formula	space group	case	theory	result
Pb₄CdS₅	I4	-	HISS	calculated VBM–CBM gap 1.69 eV
Ba₂SrZn₂Ga₂	R3̄m	(112̄0) face, 11.2-Å-thick slab	r²SCAN	electronic density of states near the Fermi level (within about 0.2 eV) 0.778 states/eV per atom
BaIr₄Ge₆	I4̄2m	-	r²SCAN	volume per atom 18.6 Å^3/atom
Pd₁₃Al₉	P3̄m1	platinum-for-palladium substitution (site 1 of 4), substitution level 1/26	r2SCAN+rVV10	substitution energy E_sub -0.08 eV